Simulation summary

We ran HSE03 on PdPtGe (P63mc) and found that its DOS within ~0.2 eV of EF is 0.260 states/eV per atom.
When a (100) slab of YbNi2B2C (I4/mmm, tetragonal) (5.2 Å slab) is calculated with DFT-r2SCAN (remark: doubtful), the DOS within ~0.2 eV of EF is 0.822 states/eV per atom.